Calculations on WSTe (space group #160) (2 GPa) with PBE+D3(BJ) yield a harmonic mean of the directional hole effective masses of 0.728 mₑ. With PET-MAD-S 1.6 (machine-learned potential), we obtain for Ni2Cu3 (space group C2/m) (-0.75% biaxial strain in the (100) plane) an E$_{strain}$ of 1.196 meV atom⁻¹ and a ⟨σ$_∥$⟩ (tension positive) of -2.330 GPa. With PBE0@PBE, we obtain for BaPbZr$_2$O$_6$ (space group #123) a calculated bandgap of 5.35 eV. With PET-OMat-S (machine-learned potential), we obtain for Ru$_2$Ni$_2$CuAl$_5$ (space group #10) (+2.4% strain along the [001] axis, no transverse cell relaxation) an E$_{strain}$ of 5.764 meV atom⁻¹ and a uniaxial stress (+ tensile, − compressive) of 5.812 GPa. With vdW-DF-cx, we obtain for TiSiC2 (space group P63mc) a conduction-band effective mass of 0.69 mₑ. Calculations on SnTiC2 (space group R-3m) (at 3 GPa) with r2SCAN yield a near-Fermi-level density of states (DOS, window half-width ≈ 0.2 eV) of 0.165 states/eV per atom and an average band velocity magnitude at E$_F$ of 5.024 10⁵ m/s. With optB88-vdW, we obtain for NbMo$_3$S$_3$Se$_2$Te$_3$ (space group #6) (+2.25% [100] uniaxial strain) (remark: doubtful) a near-Fermi-level density of states (DOS, window half-width ≈ 0.4 eV) of 0.281 states/eV per atom. Calculations on alpha′-Ag3In (space group Pm-3m) with r2SCAN+D4 yield an average band velocity magnitude at E$_F$ of 12.77 10⁵ m/s.